{"compound": "gaseous Y(NMe2)2(OH)⁺", "system": "doublet, cation of: bis(dimethylamido)(hydroxo)yttrium", "method": "ωB97X-D3(BJ)", "maximum Hirshfeld spin population (α − β) of one N(CH₃)₂ fragment": 0.95, "Hirshfeld Nα − Nβ for the hydroxo ligand": 0.00}
{"compound": "monoclinic HfO2", "system": "La substitutional on Hf paired with a La substitutional on Hf (La_Hf–La_Hf), charge -1, spin 1/2, about C1 symmetry, nucleus: Hf with 7 O at 2.05 to 2.24 Å, 2.15 Å from the atom with the most spin", "method": "hybrid DFT (HSE06)", "remark": "this charge is never the stable one; the isotropic part lacks core polarization", "¹⁷⁷Hf A-tensor eigenvalue of smallest magnitude [MHz]": -17.5, "intermediate-magnitude principal value of the ¹⁷⁷Hf hyperfine tensor [MHz]": -17.9, "largest-magnitude principal value of the ¹⁷⁷Hf hyperfine tensor [MHz]": -19.7}